crystal, space group, system, functional, surface energy γ [J/m^2]
MoSn2, "P6222, hexagonal", "(10-11) facet, Sn termination above Sn and MoSn", r²SCAN, 1.11